Calculated properties

[PET-MAD-S 1.6 (machine-learned potential)] ordered Sn0.25Ge0.5625Si0.1875 (P3m1, #156) (remark: without LO-TO splitting): highest phonon wavenumber at q = 0 (without LO–TO splitting) = 444 cm^-1
[PET-OMat-S (machine-learned potential)] Ag6GeWS8 (Pm, #6) (remark: without LO-TO splitting): highest phonon wavenumber at q = 0 (without LO–TO splitting) = 440 cm^-1
[PET-OMat-S (machine-learned potential)] LaPb2 (P6/mmm, #191) (remark: without LO-TO splitting): highest phonon wavenumber at q = 0 (without LO–TO splitting) = 86 cm^-1
[PBE] Li3Cd (Fm-3m, #225) (remark: without LO-TO splitting): highest phonon wavenumber at q = 0 (without LO–TO splitting) = 343 cm^-1